DFT results

Compound	Symmetry	System	Functional	Result
Mg6TlIn3	P21/m	wavelength: 1240, thickness: 10	r2SCAN	smallest principal value of ħω_p 6.07 eV; ωp,mid/ωp,max (principal values) 0.95; reflectance R at λ = 1240 nm 89 %; LSPR quality factor −ε′/ε″ (λ = 1240 nm) 1.59; CIELAB L* 94; CIE a* 0.00
Cs2HgSbBr6	Fm-3m	wavelength: 633, thickness: 10	r2SCAN+rVV10	smallest principal value of ħω_p 2.61 eV; ωp,mid/ωp,max (principal values) 1; spectral width of the transparent region above the lowest plasmon frequency 0.11 eV; reflectance R at λ = 633 nm 20 %; LSPR quality factor −ε′/ε″ (λ = 633 nm) 0.00; CIELAB L* 57
Li2Ti3O6	Fddd	-	r2SCAN	smallest principal value of ħω_p 1.32 eV; ωp,mid/ωp,max (principal values) 0.96; flat-surface absorptance averaged over the solar spectrum 61 %; light transmittance τv of a layer of thickness 10 nm under daylight illumination 95 %; LSPR quality factor −ε′/ε″ (λ = 633 nm) 0.00; reflectance R at λ = 633 nm 1 %
Ba3CrS5	P63/mcm	-	r2SCAN	smallest principal value of ħω_p 0.02 eV; ωp,mid/ωp,max (principal values) 0.01; flat-surface absorptance averaged over the solar spectrum 71 %; light transmittance τv of a layer of thickness 10 nm under daylight illumination 77 %; LSPR quality factor −ε′/ε″ (λ = 633 nm) 0.00; reflectance R at λ = 633 nm 17 %
GeAs3Se6	R3	wavelength: 2070, thickness: 10	r2SCAN	smallest principal value of ħω_p 1.32 eV; ωp,mid/ωp,max (principal values) 1; reflectance R at λ = 2070 nm 38 %; LSPR quality factor −ε′/ε″ (λ = 2070 nm) 0.00; CIELAB L* 67; CIE a* -2
ScZr2In	I4/mmm	wavelength: 555, thickness: 200	PBEsol	smallest principal value of ħω_p 2.99 eV; ωp,mid/ωp,max (principal values) 1; reflectance R at λ = 555 nm 56 %; LSPR quality factor −ε′/ε″ (λ = 555 nm) 0.17; CIELAB L* 80.6; CIE a* 4
MgZr4N5	C2/m	-	r2SCAN	smallest principal value of ħω_p 4.62 eV; ωp,mid/ωp,max (principal values) 0.81; flat-surface absorptance averaged over the solar spectrum 32 %; light transmittance τv of a layer of thickness 200 nm under daylight illumination 0.00 %; LSPR quality factor −ε′/ε″ (λ = 555 nm) 1.91; reflectance R at λ = 555 nm 70 %
fluorite-type nickel disilicide	-	wavelength: 555, thickness: 10	PBEsol	smallest principal value of ħω_p 5.54 eV; ωp,mid/ωp,max (principal values) 1; reflectance R at λ = 555 nm 50 %; LSPR quality factor −ε′/ε″ (λ = 555 nm) 0.00; CIELAB L* 76; CIE a* 1
Zr3S	Cmcm	wavelength: 633, thickness: 10	PBEsol	smallest principal value of ħω_p 2.35 eV; ωp,mid/ωp,max (principal values) 0.97; reflectance R at λ = 633 nm 59 %; LSPR quality factor −ε′/ε″ (λ = 633 nm) 0.11; CIELAB L* 80; CIE a* 1
AlB2-type MgB2	P6/mmm	wavelength: 633, thickness: 10	PBEsol	smallest principal value of ħω_p 6.86 eV; ωp,mid/ωp,max (principal values) 1; reflectance R at λ = 633 nm 63 %; LSPR quality factor −ε′/ε″ (λ = 633 nm) 0.84; CIELAB L* 78; CIE a* 3
TiTa3N4	Pm-3m	-	r2SCAN	smallest principal value of ħω_p 10.35 eV; ωp,mid/ωp,max (principal values) 1; flat-surface absorptance averaged over the solar spectrum 9 %; light transmittance τv of a layer of thickness 10 nm under daylight illumination 35 %; LSPR quality factor −ε′/ε″ (λ = 633 nm) 4.08; reflectance R at λ = 633 nm 91 %
TaMoSe4	P-6m2	-	r2SCAN	smallest principal value of ħω_p 0.63 eV; ωp,mid/ωp,max (principal values) 1; flat-surface absorptance averaged over the solar spectrum 65 %; light transmittance τv of a layer of thickness 10 nm under daylight illumination 40 %; LSPR quality factor −ε′/ε″ (λ = 633 nm) 0.00; reflectance R at λ = 633 nm 34 %